Crystal & Symmetry & Theory & Result \\
\hline
Cd3Hg3S2Se4 & P3m1 & HSE06 & average electron effective mass 0.07 m₀ \\
TiNi3Al5 & Imm2 & SevenNet-l3i5 (machine-learned potential) & V/N 15.5 A^3/atom \\